Simulation summary

We ran TM on FeCSi (space group C2/m) (without spin polarization) (remark: doubtful: it includes the strain energy of another functional's geometry) and found that its energy difference E − E(FM start) is 44.57 meV per Fe atom.
We ran WC on InGaFe (space group Pmmm) (without spin polarization) (remark: doubtful: it includes the strain energy of another functional's geometry) and found that its energy difference E − E(FM start) is 7.83 meV per Fe atom.
When AuPd6Fe2 (space group Fmmm) (without spin polarization) is calculated with r²SCAN (remark: doubtful: it includes the strain energy of another functional's geometry), the energy difference E − E(FM start) is 2060 meV per Fe atom.
We ran LDA+U on FeS6F2 (space group P-1) (without spin polarization) (remark: doubtful: it includes the strain energy of another functional's geometry) and found that its energy difference E − E(FM start) is 1871 meV per Fe atom.
When Cs2FeBrF6 (space group I4/mmm) (no spin) is calculated with LDA+U, the energy difference E − E(FM start) is 2413 meV per Fe atom.
When ordered FeSi0.25Ge0.75 (space group Cm) (without spin polarization) is calculated with WC (remark: doubtful: it includes the strain energy of another functional's geometry), the energy difference E − E(FM start) is 129.5 meV per Fe atom.
When PtPdFe4B4 (space group P4/m) (collinear AFM, moments changing sign from one (001) plane to the next) is calculated with WC (remark: doubtful: it includes the strain energy of another functional's geometry), the energy difference E − E(FM start) is 59.68 meV per Fe atom.
When AuPd3Fe2 (space group P4/mmm) (collinear AFM, moments changing sign from one (100) plane to the next) is calculated with r²SCAN (remark: doubtful: it includes the strain energy of another functional's geometry), the energy difference E − E(FM start) is 91.55 meV per Fe atom.
When clinopyroxene FeCaSi2O6 (collinear AFM, moments changing sign from one (001) plane to the next) is calculated with r²SCAN (remark: doubtful: the cells may be in different spin or electronic states, so their differences needn't come from the stated change), the energy difference E − E(FM start) is -62.07 meV per Fe atom.
We ran PBEsol on Fe2La2O3S2 (space group I4/mmm) (without spin polarization) (remark: doubtful) and found that its energy difference E − E(FM start) is 361.5 meV per Fe atom.
When Fe5Pt6Pd (space group Cmmm) (no spin) is calculated with r²SCAN (remark: doubtful: it includes the strain energy of another functional's geometry), the energy difference E − E(FM start) is 1526 meV per Fe atom.
We ran WC on CdFeC2O6 (space group R-3) (no spin) (remark: doubtful: it includes the strain energy of another functional's geometry) and found that its energy difference E − E(FM start) is 845.0 meV per Fe atom.
We ran HISS on InFe2Si (space group P4/mmm) (collinear AFM, moments changing sign from one (100) plane to the next) (remark: doubtful: it includes the strain energy of another functional's geometry) and found that its energy difference E − E(FM start) is 35.88 meV per Fe atom.
We ran r²SCAN on FeScSb (space group P63mc) (collinear AFM, moments changing sign from one (11-20) plane to the next) (remark: doubtful: it includes the strain energy of another functional's geometry) and found that its energy difference E − E(FM start) is -38.45 meV per Fe atom.
We ran vdW-DF-C09 on Al5GaFe6 (space group Cmmm) (without spin polarization) (remark: doubtful: it includes the strain energy of another functional's geometry) and found that its energy difference E − E(FM start) is 29.75 meV per Fe atom.
When Fe2Pd12ZnHg (space group I4/mmm) (no spin) is calculated with r²SCAN (remark: doubtful: it includes the strain energy of another functional's geometry), the energy difference E − E(FM start) is 2268 meV per Fe atom.
When SnFeLaBaO6 (space group Pc) (collinear AFM, moments changing sign from one (001) plane to the next) is calculated with vdW-DF2 (remark: doubtful: it includes the strain energy of another functional's geometry), the energy difference E − E(FM start) is -63.65 meV per Fe atom.
When SnIn2FeO6 (space group R-3) (without spin polarization) is calculated with PBEsol+U (remark: doubtful: it includes the strain energy of another functional's geometry), the energy difference E − E(FM start) is 1425 meV per Fe atom.
When trigonal Ga2FeS4 (collinear AFM, moments changing sign from one (10-10) plane to the next) is calculated with rev-vdW-DF2 (remark: doubtful: the cells may differ in a second way, such as a distortion that only some of them made, so their differences needn't come from the stated change), the energy difference E − E(FM start) is -30.77 meV per Fe atom.
We ran LDA+U on FeRbCs2F6 (space group I4/m) (without spin polarization) (remark: doubtful: it includes the strain energy of another functional's geometry) and found that its energy difference E − E(FM start) is 2543 meV per Fe atom.
We ran rev-vdW-DF2 on Fe3Si (space group Fm-3m) (spins alternating (110) planes) (remark: doubtful: it includes the strain energy of another functional's geometry) and found that its energy difference E − E(FM start) is 95.40 meV per Fe atom.
We ran LDA on AlGa2Fe5 (space group I4/mmm) (without spin polarization) (remark: doubtful: it includes the strain energy of another functional's geometry) and found that its energy difference E − E(FM start) is 76.73 meV per Fe atom.
When GaFe5 (space group C2/m) (without spin polarization) is calculated with HSEsol (remark: doubtful: it includes the strain energy of another functional's geometry), the energy difference E − E(FM start) is 1821 meV per Fe atom.
When FeMgCl6 (space group R-3) (collinear AFM, moments changing sign from one (10-11) plane to the next) is calculated with SOGGA (remark: doubtful: it includes the strain energy of another functional's geometry), the energy difference E − E(FM start) is 15.78 meV per Fe atom.